Simulation summary

Crystal	Symmetry	Theory	Result
V2Rh3Pt3	Pmmm	r2SCAN	N(E_F) including spin-orbit coupling 0.96 per eV per atom; cohesion energy calculated with SO coupling 5.54 eV atom⁻¹
Ca5Bi2As2	Cmce, orthorhombic	r2SCAN+rVV10	N(E_F) including spin-orbit coupling 0.32 per eV per atom
Pu2NiSb4	P-4m2, tetragonal	r2SCAN+rVV10	N(E_F) including spin-orbit coupling 0.72 per eV per atom
Ta2NbP	Cmcm, orthorhombic	r2SCAN	N(E_F) including spin-orbit coupling 0.40 per eV per atom; cohesion energy calculated with SO coupling 6.87 eV atom⁻¹
CaPtGe2	Cmcm, orthorhombic	r2SCAN	N(E_F) including spin-orbit coupling 0.37 per eV per atom
Ba2Pt4BiSb3	P-4m2, tetragonal	r2SCAN+rVV10	N(E_F) including spin-orbit coupling 0.49 per eV per atom
ScHfZr2N	P4/mmm, tetragonal	r2SCAN	N(E_F) including spin-orbit coupling 0.86 per eV per atom; cohesion energy calculated with SO coupling 5.96 eV atom⁻¹
Zr3Ir7Si4	C2/m, monoclinic	r2SCAN	N(E_F) including spin-orbit coupling 0.35 per eV per atom; cohesion energy calculated with SO coupling 6.75 eV atom⁻¹
Ti6RhAu	Pm-3, cubic	r2SCAN	N(E_F) including spin-orbit coupling 0.82 per eV per atom
PdTe	Fm-3m, cubic	r2SCAN	N(E_F) including spin-orbit coupling 0.59 per eV per atom
Sr2Pt4AuIn3	P-4m2, tetragonal	r2SCAN	N(E_F) including spin-orbit coupling 0.42 per eV per atom
Pt2Cu5Al	Pbam, orthorhombic	r2SCAN	N(E_F) including spin-orbit coupling 0.24 per eV per atom; cohesion energy calculated with SO coupling 4.53 eV atom⁻¹